DFT results

low-cristobalite SiO2 (101) facet terminated by single silanols at 4.9/nm², C atom (in C7H15N2, which has no bond to the surface; bonded to H and 2 C) of reacted N,N'-dimethyl-2,4-pentanediimine (enamine) (turned into C7H15N2 (with H from the slab, with no bond to the surface)), 0.61 nm⁻² coverage by r2SCAN ΔSCF on r2SCAN+rVV10 geometries (remark: not checked against measurements; other products may be lower) -> core-level C 1s binding-energy shift (relative to C bonded to H and 2 C in gaseous Hnacnac) 1.19 eV, initial-state part of the C 1s shift (relative to C bonded to H and 2 C in gaseous Hnacnac) 1.79 eV, final-state (screening) part of the C 1s shift (relative to C bonded to H and 2 C in gaseous Hnacnac) -0.60 eV